Computed values

tetragonal Sc₃Pd₂Ag [P4/mmm, no. 123] by MACE-MPA-0 (machine-learned potential) -> lowest optical-branch frequency at the BZ center (negative for an imaginary mode) 65.64 cm^-1
orthorhombic CaLa₃Te₄ [Cmmm, no. 65] by AM05 -> calculated E_gap 0.00 eV
triclinic Sb₄Ta₂O₁₁ [P1̄, no. 2], under biaxial strain of +3% in the (001) plane by DFT-r2SCAN -> direction-averaged hole mass mh (harmonic mean) 2.177 m₀, strain energy Es 9.714 meV/atom, mean in-plane stress (negative in compression) 3.241 GPa
tetragonal ordered Cs₁.₅Rb₀.₅S [P4̄m2, no. 115] by DFT-PBEsol -> lowest optical-branch frequency at the BZ center (negative for an imaginary mode) 37.97 cm^-1, ⟨ε∞⟩ 3.560, long-wavelength index of refraction (isotropic average) 1.887, birefringence n∥ − n⊥ relative to the optic axis 0.000
monoclinic MgV₅O₁₂ [C2, no. 5], -2% uniaxial strain parallel to [100] by r2SCAN+rVV10 -> largest local spin magnetic moment μ_spin 1.999 μ_B
orthorhombic LaPdPb₂ [Cmcm, no. 63] by PET-OMAD-S (machine-learned potential) -> volume 26.8 Å3/atom
tetragonal Ag₅In₂Sn [I4/mmm, no. 139] by MS-B86bl (remark: doubtful: it includes the strain energy of another functional's geometry) -> E_form 0.00 eV atom⁻¹
trigonal TeAsCl [P3m1, no. 156] by DFT (LDA) -> elastic constant C33 43.56 GPa, elastic constant C44 19.17 GPa, Poisson's ratio (Hill) 0.251